First-principles data

At the HSE06 level, SrSn$_{2}$Cl$_{6}$·5H$_{2}$O (space group C2/c, no. 15) shows a theoretical E$_{g}$ (direct) of 4.89 eV, a theoretical band gap including spin-orbit coupling of 4.74 eV and a theoretical smallest direct gap including spin–orbit coupling (SOC) of 4.81 eV.
At the r²SCAN level, CeAl2 (space group Fd-3m) shows a cerium 5d density of states at the Fermi energy per eV per cerium atom of 0.75, a cerium 4f density of states at the Fermi energy per eV per cerium atom of 1.48 and an aluminum 3p density of states at the Fermi energy per eV per aluminum atom of 0.29.
According to r2SCAN+rVV10, iodine trichloride (space group P$\bar{1}$, no. 2) has a hole mass along an axis tilted 18° from [101] of 1.2 m_0, a hole mass along an axis tilted 14° from [10$\bar{1}$] of 2.6 m_0 and a hole effective mass at 15° from the normal to the ac plane of 4.5 m_0.
According to r²SCAN, Y$_{5}$ScRu$_{6}$ (space group Immm, no. 71) has a wavelength of the dip in R(λ) of 420 nm and a reflectance R(λ$_{dip}$) of 34 %.